Computed values

Zr$_5$Sb$_4$ (P6$_3$/mcm) | DFT-r2SCAN | spectral width of the hyperbolic regime 0.00 eV | average interband contribution to Im(ε) in the 800–2500 nm range 42
Ca3Zn2Al4 (C2/m) | DFT-r2SCAN | spectral width of the hyperbolic regime 0.00 eV | average interband contribution to Im(ε) in the 800–2500 nm range 30
Al$_2$ZnAuCa (Imm2) | DFT-r2SCAN | spectral width of the hyperbolic regime 0.00 eV | average interband contribution to Im(ε) in the 800–2500 nm range 23
La2Pd9Ga (Cmmm) | DFT-r2SCAN | spectral width of the hyperbolic regime 0.00 eV | average interband contribution to Im(ε) in the 800–2500 nm range 36
Ga$_6$ZnAg$_5$ (C2/m) | DFT-r2SCAN | spectral width of the hyperbolic regime 0.00 eV | average interband contribution to Im(ε) in the 800–2500 nm range 44
Zn$_5$PdLa$_2$ (Cmcm) | DFT-r2SCAN | spectral width of the hyperbolic regime 0.00 eV | average interband contribution to Im(ε) in the 800–2500 nm range 56
In$_6$Sr (P4/nbm) | DFT-r2SCAN | spectral width of the hyperbolic regime 0.00 eV | average interband contribution to Im(ε) in the 800–2500 nm range 45
InNi$_2$La (Pmma) | DFT-r2SCAN | spectral width of the hyperbolic regime 0.00 eV | average interband contribution to Im(ε) in the 800–2500 nm range 43
Cu7Ge3 (C2/m) | DFT-r2SCAN | spectral width of the hyperbolic regime 0.00 eV | average interband contribution to Im(ε) in the 800–2500 nm range 46
BiInPd (Cmcm) | r2SCAN+rVV10 | spectral width of the hyperbolic regime 0.00 eV | average interband contribution to Im(ε) in the 800–2500 nm range 33
Ga$_4$AuPt$_3$Sr$_2$ (P$\bar{4}$m2) | DFT-r2SCAN | spectral width of the hyperbolic regime 0.00 eV | average interband contribution to Im(ε) in the 800–2500 nm range 44
CoVHf (Imma) | DFT-r2SCAN | spectral width of the hyperbolic regime 0.00 eV | average interband contribution to Im(ε) in the 800–2500 nm range 46
InZn$_3$Ni$_4$ (R$\bar{3}$m) | DFT-r2SCAN | spectral width of the hyperbolic regime 0.00 eV | average interband contribution to Im(ε) in the 800–2500 nm range 17
AlGaAuCa (C2/m) | DFT-r2SCAN | spectral width of the hyperbolic regime 0.00 eV | average interband contribution to Im(ε) in the 800–2500 nm range 25
Cu$_2$RhMg$_3$ (P$\bar{3}$m1) | DFT-r2SCAN | spectral width of the hyperbolic regime 0.00 eV | average interband contribution to Im(ε) in the 800–2500 nm range 28
Bi$_5$AuBa$_2$ (I4mm) | r2SCAN+rVV10 | spectral width of the hyperbolic regime 0.00 eV | average interband contribution to Im(ε) in the 800–2500 nm range 44
BiLu$_2$O$_2$ (I4/mmm) | DFT-r2SCAN | spectral width of the hyperbolic regime 1.98 eV | average interband contribution to Im(ε) in the 800–2500 nm range 3.3
AgPdTi (P4/nmm) | DFT-r2SCAN | spectral width of the hyperbolic regime 0.00 eV | average interband contribution to Im(ε) in the 800–2500 nm range 48
Zn$_9$Cu$_2$Zr$_3$ (Immm) | DFT-r2SCAN | spectral width of the hyperbolic regime 0.00 eV | average interband contribution to Im(ε) in the 800–2500 nm range 40
MgBiTeO$_6$ (P$\bar{3}$1c) | DFT-r2SCAN | spectral width of the hyperbolic regime 0.00 eV | average interband contribution to Im(ε) in the 800–2500 nm range 0.63
Al$_7$Zn$_3$ (C2/m) | DFT-r2SCAN | spectral width of the hyperbolic regime 0.00 eV | average interband contribution to Im(ε) in the 800–2500 nm range 31
RhYLa (P2$_1$/c) | DFT-r2SCAN | spectral width of the hyperbolic regime 0.00 eV | average interband contribution to Im(ε) in the 800–2500 nm range 35
Au$_5$Sc$_4$Sr (P4/mmm) | DFT-r2SCAN | spectral width of the hyperbolic regime 0.00 eV | average interband contribution to Im(ε) in the 800–2500 nm range 29
Rh$_2$ScSi$_3$ (I4/mmm) | DFT-r2SCAN | spectral width of the hyperbolic regime 0.00 eV | average interband contribution to Im(ε) in the 800–2500 nm range 37